Ti₂MoAl [#123] by r2SCAN → formation energy -0.36 eV per atom